Calculated properties

1. Pt2La2O5 [P4_2/m, no. 84]: r2SCAN shear modulus 58.4 GPa, Young's modulus 155 GPa, Poisson ratio 0.33, density 9.73 g/cm³, hydrostatic bulk modulus 148 GPa, universal anisotropy index 0.25
2. Cs2CeCl6 [P-3m1]: r2SCAN+rVV10 shifted to the HSE06 gap refractive index at long wavelengths 1.80, electronic permittivity 3.22, refractive index at 589 nm 1.86, birefringence at long wavelengths 0.030, birefringence at 589 nm 0.036, Abbe number 15
3. Cu3Ag [C2/m]: r2SCAN reflectance (450 nm) 57 %, reflectance (550 nm) 67 %, reflectance (633 nm) 76 %, reflectance (650 nm) 79 %
4. Mg5GaSn6 [Cmmm]: r2SCAN interband ε2 (3 eV) 13, interband ε2 (5 eV) 2.2
5. LiNaB4O7 [Fdd2, no. 43]: r2SCAN energy of formation -2.57 eV/atom
6. V6PdAs [Pm-3]: r2SCAN volume 13.5 Å³/atom
7. Ni9V2As [P4/mmm, no. 123]: r2SCAN bulk modulus 218 GPa
8. SnHfSe4 [C2/m, no. 12]: r2SCAN+rVV10 interband onset 0.78 eV, sunlight absorbed by an opaque piece 68 %, daylight through a 10 nm film 48 %, width of hyperbolic range 0.00 eV, mean interband ε2 from 800 to 2500 nm 2.7